Computed values

crystal	space group	system	theory	remark	result
cubic carborundum	#216	Si-site V at the (111) ISF, net charge +1 e	PBEsol on rescaled r²SCAN geometries (VASP)	not checked against measurements; uncertain by about 0.01 eV from the potential step across the fault	dopant segregation energy at the site closest to the fault plane, taken from the side of the polar fault with the lower dopant energy, negative values meaning segregation is favored 0.158 eV; minimum segregation energy over sites near the planar fault, for the side of the polar fault on which the defect has the lower energy, negative if bound to the fault 0.056 eV
hexagonal elemental ruthenium	#194	W_Ru at the (0001) I2 stacking fault	PBEsol on r²SCAN geometries	not checked against measurements	segregation energy at the site closest to the fault plane (negative = bound) -0.087 eV